First-principles data

[PBEsol] ordered Al0.25In0.5Ga0.25Te (space group I422, #97) (remark: doubtful: the cell and its end members may not have kept one structure): mixing enthalpy with respect to I422 In3GaTe4 and I422 Al3GaTe4 = 101.2 meV/atom